{"compound": "Ba-substituted perovskite SrTiO3 (3 Ba on Sr sites per 4 formula units)", "system": "lowest arrangement found, (001) film at -1% biaxial strain, space group P4mm, pseudocubic axes a ≤ b, single domain at 0 K and fixed strain", "method": "DFT (LDA)", "remark": "the same calculation in r2SCAN+rVV10 missed its lab check; functionals give different space groups; for one orientation of the dopants; the cell is polar, so this may be a frozen ferroelectric's response; omits the quantum motion that keeps real SrTiO3 non-polar", "lowest eigenvalue of ε(0)": 45.4, "middle principal value of the diagonalised static permittivity tensor": 316, "maximum static dielectric eigenvalue ε_max": 316}
{"compound": "8-formula-unit SrTiO3 perovskite supercell with 1 La substituted for Sr and 1 N for O", "system": "most stable configuration found, fully relaxed, C2 symmetry, pseudocubic a ≤ b ≤ c, clamped single-domain values at 0 K", "method": "DFT (LDA)", "remark": "the same calculation in r2SCAN+rVV10 missed its lab check; functionals disagree on whether it's polar; the cell is polar, so this may be a frozen ferroelectric's response; omits the quantum motion that keeps real SrTiO3 non-polar", "lowest eigenvalue of ε(0)": 216, "middle principal value of the diagonalised static permittivity tensor": 242, "maximum static dielectric eigenvalue ε_max": 432}